First-principles data

- Mn5Co3 (Cmmm, No. 65): r²SCAN+rVV10 net spin moment 1.75 μB per atom
- spinel cadmium aluminum selenide: r2SCAN meta-GGA bulk modulus K 71 GPa; vs observed: CdAl2Se4 (tetragonal, chalcopyrite type, I-4): bulk modulus 52.1 GPa (Birch-Murnaghan fit)